Calculated properties

With MACE-MPA-0 (machine-learned potential), we obtain for SnSiS$_{4}$ (#42) a lowest zone-centre optic mode frequency (negative when imaginary) of 16.09 cm^-1.

Calculations on SrPbBr$_{4}$ (#129) with PET-MAD-S 1.6+D3(BJ) (machine-learned potential) yield a lowest zone-centre optic mode frequency (negative when imaginary) of -48.22 cm^-1.

With SevenNet-0 (machine-learned potential), we obtain for TaMnRuAl (#216) a lowest zone-centre optic mode frequency (negative when imaginary) of 124.2 cm^-1.

With PBE, we obtain for KNbSe2 (P63/mmc) (-3% biaxial strain in the (0001) plane, other dimensions held) a lowest zone-centre optic mode frequency (negative when imaginary) of 40.49 cm^-1.